| crystal | space group | case | method | surface energy [J/m2] |
|---|---|---|---|---|
| Al4 Ir5 W1(110) | P4/mmm | 8.2 Å film | r²SCAN | 2.47 |